DFT results

According to r²SCAN, NaC$_3$O$_3$N$_3$H$_3$Cl in #194 has an electron density of states mass of 3.9 m_e, an effective density of conduction states at 300 K of 1.9e+20 per cm³, a distance to the next conduction band of 0.17 eV, a hole mass of 3.1 m_e, a hole density of states mass of 9.2 m_e and an effective density of valence states at 300 K of 7e+20 per cm³. According to r²SCAN, La$_2$FeGe$_3$ in #69 has a volume of 23.0 Å³/atom.